Computed values

Task: estimate the r2SCAN + T-matrix and Boltzmann transport result for the B(i) defect in 4H-SiC (4H polytype, +3 charge state, free-carrier scattering neglected, directionally averaged) (remark: this method missed its lab check on dopants that give free carriers; the defect's scattering is probably a little low).
Answer: threshold defect concentration (lowering the lattice thermal conductivity at 300 K by 10%) 1.7e+19 cm⁻³ and threshold defect concentration (lowering the lattice thermal conductivity at 300 K by 50%) 5.6e+20 cm⁻³